bare tetragonal SrTiO3(001), TiO2-ended, ordered monolayer of the carboxylic acid C11H5F17O2 (R-COOH → RCOO* + H*, R = 1H,1H,2H,2H-perfluorodecyl, H* on a surface anion), molecules packed at 2.2 per nm², 2 to a cell by rev-vdW-DF2 (remark: this kind of calculation missed its lab check) → monolayer thickness d between the uppermost atoms of the uncoated substrate and of the molecules, neglecting H 10.6 Å
OH-covered (0001) face of α-Al2O3 bearing 15.3 bridging OH groups per square nanometre, ordered monolayer of the silanetriol C11H27NO3Si (O-H* + R-Si(OH)3 → O-Si(OH)2R* + H2O, R = 11-aminoundecyl), molecules packed at 5.11 per nm², 1 to a cell by rev-vdW-DF2 (remark: this kind of calculation missed its lab check; the silanes aren't cross-linked) → monolayer thickness d between the uppermost atoms of the uncoated substrate and of the molecules, neglecting H 17.3 Å